GaHf3N2 [P63/mmc], (20-21) surface by r²SCAN => surface formation energy 1.9 J m-2
HfTe [I41md, No. 109], (105)-oriented surface by r2SCAN+rVV10 => surface formation energy 1.3 J m-2
Pt2CuB [Immm, No. 71], (100)-oriented surface by r²SCAN => surface formation energy 1.6 J m-2
beta-Li3TaO4 [C2/c, No. 15], (010)-oriented surface by r²SCAN => surface formation energy 0.7 J m-2
6H-SiC [P63mc], (21-30) surface by r2SCAN+rVV10 => surface formation energy 3.5 J m-2; vs lab value: SiC (phase not stated): mean surface energy 2.8 J/m² (ceramic)
Mg2ZnP2 [I-42d, No. 122], (111)-oriented surface by r²SCAN => surface formation energy 0.7 J m-2
UW23N48 [C222, No. 21], (001)-oriented surface by r²SCAN (remark: may be polar) => surface formation energy 1.3 J m-2
FeIr8 [I4/mmm, No. 139], (211)-oriented surface by r²SCAN => surface formation energy 2.8 J m-2
α-ThSi2-type LaSi2 [I41/amd], (105) surface by r²SCAN => surface formation energy 0.8 J m-2
Ta5Se2 [I4/mmm, No. 139], (001)-oriented surface by r2SCAN+D4 => surface formation energy 0.2 J m-2
BaVO3Cl [Pnma, No. 62], (001)-oriented surface by r²SCAN => surface formation energy 0.3 J m-2
Ca2O(O2) [P2/c], (012) surface by r2SCAN+rVV10 => surface formation energy 0.9 J m-2
ScIn3S6 [R3, No. 146], (0001)-oriented surface by r²SCAN => surface formation energy 0.3 J m-2
SrCaSiO4 [Pnma, No. 62], (010)-oriented surface by r²SCAN => surface formation energy 1.2 J m-2
Cu6PtO8 [P-1, No. 2], (100)-oriented surface by r²SCAN (remark: may be polar) => surface formation energy 1.2 J m-2
Bi2GeO5 [Cmc21, No. 36], (401)-oriented surface by r²SCAN (remark: may be polar) => surface formation energy 0.9 J m-2
Zr7SnO16 [P-1, No. 2], (110)-oriented surface by r²SCAN => surface formation energy 1.3 J m-2
GaSi3C3N [Amm2, No. 38], (011)-oriented surface by r²SCAN (remark: may be polar) => surface formation energy 3.2 J m-2
defect-spinel Al2S3, (001)-oriented surface by r2SCAN+rVV10 => surface formation energy 0.4 J m-2
Rb2CaSiO4 [Pca21, No. 29], (001)-oriented surface by r²SCAN (remark: perhaps lowered by a distortion) => surface formation energy 0.9 J m-2
LiPd4 [I4/m], (110) surface by r²SCAN => surface formation energy 1.5 J m-2
Rb2Cu2ThS4 [C2/m, No. 12], (20-1)-oriented surface by r²SCAN => surface formation energy 0.3 J m-2
HfFeSn [F-43m, No. 216], (100)-oriented surface by r²SCAN => surface formation energy 1.6 J m-2
Ruddlesden-Popper Sr2HfO4 [I4/mmm, No. 139], (110)-oriented surface by r²SCAN => surface formation energy 1.1 J m-2
YInS2 [R-3m, No. 166], (0001)-oriented surface by r2SCAN+rVV10 => surface formation energy 0.2 J m-2
TbYPt6 [Fm-3m, No. 225], (110)-oriented surface by r2SCAN+rVV10 => surface formation energy 2.3 J m-2
Sm4RhSn4 [C2/m], (001) surface by GGA-PBEsol => surface formation energy 1.0 J m-2
Cd6Te5S [P-421m, No. 113], (103)-oriented surface by r2SCAN+rVV10 => surface formation energy 0.4 J m-2
Ba2Ir [P63/mmc, No. 194], (11-23)-oriented surface by r2SCAN+rVV10 (remark: perhaps lowered by a distortion) => surface formation energy 0.3 J m-2
Rb2MoS4 [Pnma], (001) surface by r2SCAN+rVV10 => surface formation energy 0.2 J m-2
Ba3Ca4H12BrCl [P-6, No. 174], (21-30)-oriented surface by r²SCAN => surface formation energy 0.5 J m-2
Cu16Mg8RuSi7Se24S8 [Cm, No. 8], (111)-oriented surface by r²SCAN => surface formation energy 0.5 J m-2